First-principles data

* V4C3 (space group Cmmm): r2SCAN meta-GGA bulk modulus 257 GPa
* Mg5AlSn4 (space group P4/mmm): r2SCAN meta-GGA unscreened plasma energy of free electrons 8.85 eV, least unscreened plasma energy over polarisations 6.25 eV, lowest plasmon 12.94 eV, plasmonic quality −ε1/ε2 at 633 nm 0.40, sunlight absorbed by an opaque piece 18 %, daylight through a 10 nm film 13 %
* C11H18O3S2 (space group P21): r²SCAN+rVV10 energy of formation -0.2 eV per atom
* RhH2Cl6 (space group C2/c): r²SCAN+rVV10 mean electron mass 16.00 electron masses
* C6H8N10S2Zn (space group P-1): r²SCAN+rVV10 elastic constant (C44) 4.8 GPa, elastic constant (C55) 3.4 GPa, elastic constant (C66) 4.1 GPa, elastic constant (C14) 2.8 GPa, elastic constant (C15) 1.3 GPa, elastic constant (C16) 2.5 GPa
* Cu2HfS3 (space group C2/m): r2SCAN meta-GGA hole mass (along b) 0.58 m_e, hole mass (at 16° from [101]) 1.8 m_e
* MnAuTe4 (space group C2/m): r²SCAN+rVV10 electrons per atom (filled shells, Mn 3d) 5.4, band centre from the Fermi level (filled shells, Mn 3d) -3.44 eV, electrons per atom (filled shells, Au 5d) 9.6, band centre from the Fermi level (filled shells, Au 5d) -4.86 eV, electrons per atom (filled shells, Te 5s) 1.9, band centre from the Fermi level (filled shells, Te 5s) -11.55 eV
* Ti4MnRu5 (space group P4/mmm): r2SCAN meta-GGA elastic constant (C11) 412 GPa, elastic constant (C12) 125 GPa, elastic constant (C13) 122 GPa, elastic constant (C33) 381 GPa, elastic constant (C44) 93.4 GPa, elastic constant (C66) 98.2 GPa
* SrRhPtGa2 (space group I-4m2): r2SCAN meta-GGA nearest neighbours (Pt–Ga) 2.49 Å, nearest neighbours (Rh–Ga) 2.49 Å, nearest neighbours (Sr–Ga) 3.31 Å
* HfZr2Rh (space group Cmcm): r2SCAN meta-GGA states at Fermi level with spin-orbit coupling 0.98 per eV per atom, cohesive energy with spin-orbit coupling 6.06 eV/atom
* Ba2PtAu3Sn4 (space group P-4m2): r2SCAN meta-GGA permittivity at 633 nm (ε1) -6.4, permittivity at 633 nm (ε2) 16
* BaPdPuO6 (space group P-31c): r2SCAN meta-GGA mean Bader basin volume (Ba) 26.3 Å³, mean Bader basin volume (Pd) 11.2 Å³, mean Bader basin volume (Pu) 14.0 Å³, mean Bader basin volume (O) 15.5 Å³
* Ca6N3Br2F (space group P-3m1): r2SCAN meta-GGA mean electron mass 0.71 electron masses
* RhAuZn2 (space group I4/mmm): r2SCAN meta-GGA states at Fermi level with spin-orbit coupling 0.23 per eV per atom
* LaEuBr4 (space group C2/c): r²SCAN+rVV10 states at the Fermi level 0.13 per eV per atom
* C13H22O4 (space group P-1): HSE06 hybrid DFT calculated band gap 6.9 eV